DFT results

Task: estimate the DFT (r2SCAN) result for SnCuAc [P63/mmc].
Answer: bulk modulus 66 GPa

Task: estimate the DFT (r2SCAN) result for AlCu3U2 [P63/mmc] (spin polarisation off).
Answer: enthalpy of formation 0.0 eV atom⁻¹

Task: estimate the DFT (r2SCAN) result for Y4RbSe4 [I4/mmm].
Answer: maximum magnetic moment on an individual atom 0.05 μ_B, magnetization 0.03 T and abs(P(E_F)) 15 %

Q: What does r2SCAN+rVV10 give for SnAsTe3 [R3m]?
A: The volumetric mass density is 6.41 g/cm³, the energy relative to competing phases is 26 meV per atom, the atomization energy per atom is 2.90 eV atom⁻¹ and the density of states at the Fermi level is 0.47 per eV per atom.